Task: estimate the GGA-PBEsol result for the (301) surface of Ni8Sn (I4/mmm).
Answer: E_vac − E_F 5.0 eV

Q: What does r²SCAN give for α-PbO2 (Pbcn)?
A: The crystal density is 9.66 g/cm3, the energy relative to the most stable decomposition products is -44 meV atom⁻¹, the cohesion energy is 3.80 eV atom⁻¹ and the density of states at the Fermi level is 0.02 per eV per atom.
Measurements on it find a density of 9530 kg/m³, or 9.53 g/cm³ (α). Measurements on PbO2 (tetragonal, P42/mnm) find a cohesive energy of 3.3235 eV per atom (0 K).

Q: What does r2SCAN+rVV10 give for MgAl2Se4 (P2)?
A: The heat of formation is -1.0 eV atom⁻¹.

Q: What does GGA-PBEsol give for NbMnSi (P-62m)?
A: The bulk modulus B is 207 GPa.